formula, case, theory, remark, result
α-cristobalite SiO2(101) with a single-silanol density of 4.9 nm⁻², "band of the bend of OH bonded to Si (mixed with the Si-O stretch of OH bonded to Si; one mode per cell) at the reacting site after the step O-HfBr3* + H2S → O-HfBr2(SH)* + HBr (earlier: HfBr4 binds at O-H and loses Br as HBr), cell area 1.6 nm²", r2SCAN+rVV10, not checked against measurements; the product may have lower forms, "infrared intensity I⊥ (per cell, field perpendicular to the surface plane) 6.7 km/mol"
amorphous InGaZnO4 slab bearing 6.9 OH per square nanometer of surface, "band of the bend of OH bonded to two Zn (the lower in wavenumber of 2 such; one mode per cell) at the reacting site before the step O-SiH3* + H2O → O-SiH2(OH)* + H2 (earlier: SiH3(NiPr2) binds at O-H and loses NiPr2 as HNiPr2), cell area 1.2 nm²", GGA-PBEsol, "not checked against measurements; one small patch, and a learned potential made the glass; rough, from few k-points", in-plane infrared intensity Ix + Iy per cell 70 km/mol
(0001) face of beta-Si3N4 carrying 6.0 NH2 sites and 6.0 NH sites per nm², "band of the skeletal bend at CH bonded to two C and Ru (mixed with the antisymmetric Ru-C stretch of CH bonded to two C and Ru; the lower in wavenumber of 2 such; 2 modes per cell) at the reacting site after the step N-H* + RuCp2 → N-Ru(C5H5)* + CpH, cell area 1.5 nm²", rev-vdW-DF2, not checked against measurements; the product may have lower forms, "infrared intensity I⊥ (per cell, field perpendicular to the surface plane) 1.1 km/mol"
otherwise H-covered Si(001)-2×1, "band of the antisymmetric deformation of SiH3 bonded to Ge (2 modes per cell) at the reacting site after the step SiH3Cl(g) → SiH3* + Cl* (at the two atoms of one dimer (bare Ge and bare Ge)), 2.4 nm² cell", r2SCAN+rVV10, not checked against measurements; the product may have lower forms, "infrared intensity I⊥ (per cell, field perpendicular to the surface plane) 2.2 km/mol"